VMn2NiP2 (space group Pmc21) was studied in r2SCAN (remark: metallic, and in good metals electrons carry most of the heat), where its Pugh's ratio B/G equals 1.31, its speed of sound (longitudinal) equals 6.10 km/s, its shear sound velocity equals 3.75 km/s, its mean sound velocity v_m equals 4.14 km/s, its Debye temperature (Θ_D) equals 535 K and its minimum lattice contribution to the thermal conductivity equals 1.4 W/(m K).